DFT results

Within r2SCAN+rVV10, a single Cu adatom on Al(111) with 0.25 ML Bi substituted into the top layer (remark: the added element's arrangement is assumed) is found to have a nearest-neighbor Al distance at the saddle point of the minimum-barrier hop of 2.36 angstrom, a Δz from the clean surface's topmost atom, at the saddle point of the hop with the lowest activation energy of 0.63 angstrom, a q_Bader(TS), lowest-barrier hop of -0.76 e and an unsigned Hirshfeld spin moment of the adatom in the transition state for the easiest hop of 0.00 μB.